Computed values

[DFT (PBEsol)] Ti2Ni3Cu (P-3m1): formation energy per atom = -0.35 eV per atom
[hybrid DFT (HSE06)] Ti3Mo3Ge2Si(10-10) slab (P-62m, No. 189), thickness t = 6.0 Å: theoretical E_gap = 0.00 eV
[r2SCAN+SOC] Ba2ScSnO6 (Fm-3m, No. 225): average DOS within approximately ±0.4 eV of the Fermi level = 0.715 states/eV per atom
[hybrid DFT (HSE06)] SrNb2O6 (P21/c), Se substituting for O (site 5 of 6), 1 in 24: cell parameter a = 7.732 Å, unit-cell parameter b = 5.721 Å, c = 11.27 Å, avg. dopant–NN distance (2 neighbors) = 2.484 Å, change in cell volume per atom = 4.744 %
[DFT (r2SCAN)] TiVRhGa (F-43m, No. 216), Cu substitutional on Rh, 1 out of 8: cell parameter a = 6.135 Å, avg. dopant–NN distance (8 neighbors) = 2.633 Å, change in cell volume per atom = 0.159 %
[r2SCAN+rVV10] LaAu6Si2 (P4/mmm, No. 123), Ga substitutional on Si, 1 out of 8: average DOS within approximately ±0.4 eV of the Fermi level = 0.325 states/eV per atom
[HSEsol] MnS2, Fe substitutional on Mn in a sheet, dopant: Fe, 8.33% (remark: doubtful: the k-mesh, or the interpolation on it, may be too coarse): theoretical largest eigenvalue gap in the neighborhood of the Fermi level = 0.623 eV, theoretical energy of the lowest unoccupied state relative to the highest occupied state = 0.327 eV, total spin moment ms of the cell = 33 μ_B
[PBEsol+DMFT] CaAg2O4 (I4_1/a, No. 88), Cu substitutional on Ag, 1 out of 8: largest persistent d-electron local moment in the paramagnet = 0.014 μ_B, largest instantaneous d-shell magnetic moment = 0.818 μ_B
[hybrid DFT (HSE06)] SnSi3 (Pm, No. 6): average DOS within approximately ±0.4 eV of the Fermi level = 0.075 states/eV per atom
[DFT (r2SCAN)] HfV2MoO6 (R3), Ta substituting for V (site 1 of 2), 1 in 8 (remark: doubtful: two programs disagree under PBEsol): cell parameter a = 5.192 Å, c = 14.60 Å, avg. dopant–NN distance (6 neighbors) = 2.025 Å
[WC] MgScHf(100) slab (P4/nmm, No. 129), thickness t = 11.1 Å (remark: doubtful: it includes the strain energy of another functional's geometry): specific surface energy = 1.53 J m-2
[DFT (r2SCAN)] Sn4PSe3(100) slab (I4/mmm, No. 139), thickness t = 5.8 Å: electron work function = 4.51 eV
[hybrid DFT (HSE06)] SrNiGa3 (I4mm, No. 107): formation energy per atom = -0.44 eV per atom
[GAM] Fr2Se (Fm-3m, No. 225): volume = 57.6 Å^3/atom
[DFT (r2SCAN)] Pb4SSe3 (P-1, No. 2), Te substitutional on S, 1 out of 4: substitution energy E_sub = 0.52 eV
[WC] BaAuO2(11-20) slab (P6_3/mmc, No. 194), thickness t = 10.5 Å: electron work function = 4.31 eV